Compound  Space group  Case  Method  Total energy with respect to the P31c structure [meV per atom]
β-Si3N4  P63/m  started as P63  MACE-MPA-0 (machine-learned potential)  -6.05